First-principles data

formula, symmetry, system, functional, remark, result
extra N atom at an interstitial site in an Pt(111)/a-HfO2/Pt(111) sandwich, -, "0.9 Å from the electrode's outer plane at interface 1, 9.9×10¹³ per cm²", HSE06 hybrid DFT, one site in one model; run without spin, Bader electron transfer from the defect to the electrode -0.90; Bader charge of the N atom -0.92 e
D022 VNi3, I4/mmm, -, r2SCAN meta-GGA, not checked against measurements, ballistic conductance per unit area across the (001) plane 0.635 ×10¹⁵ S/m²; ballistic conductance per unit area across the (100) plane 0.590 ×10¹⁵ S/m²; ballistic conductance per unit area across the (110) plane 0.628 ×10¹⁵ S/m²; ballistic conductance per unit area across the (101) plane 0.600 ×10¹⁵ S/m²; ballistic conductance per unit area across the (111) plane 0.632 ×10¹⁵ S/m²; orientation-averaged ballistic conductance per unit area 0.623 ×10¹⁵ S/m²